Computed values

1. an O vacancy with added H near the interface of amorphous La2O3 on amorphous SiO2, 0.5 Å into the amorphous La2O3 from interface 1: HSE06 (remark: one site in one model; not checked against measurements) E<sub>b</sub> (positive if bound) vs. interstitial H 3.5 Å into amorphous SiO<sub>2</sub>, E<sub>F</sub> at mid-gap of amorphous La<sub>2</sub>O<sub>3</sub> 0.95 eV